Calculated properties

PBEsol ΔSCF on r²SCAN+rVV10 geometries gives a surface Ta atom (bonded to H and 3 N; level with the adsorbate-free surface's top heavy atom; one of 2 alike) beside reacted SiMe3(NMe2) (split into C4H12NSi (on Ta), CH2 (on Ta) and H (on Ta)) on bare θ-TaN(0001), ending in Ta (coverage 1.12 × 10¹⁴ cm⁻²) (remark: its lab check passed, but had no case like this; the surface is metastable, as it has a lower form; other products may be lower) a binding energy offset of the tantalum 4f7/2 photoemission peak from the substrate's own peak of -0.74 eV.